Simulation summary

C16H16HgN2O8S2 (P-1) by r²SCAN+rVV10 shifted to the HSE06 gap → onset of direct absorption at 1 per μm 3.88 eV, computed onset above band gap 0.17 eV, onset of direct absorption at 10 per μm 4.45 eV, direct absorption at 589 nm 0.00 per μm, efficiency of an ideal solar cell 0.5 μm thick by direct absorption 0.2 %